Calculated properties

Ca2C3 (C2/m) | r2SCAN+SOC (remark: doubtful: it includes the strain energy of another functional's geometry) | E_f -0.35 eV atom⁻¹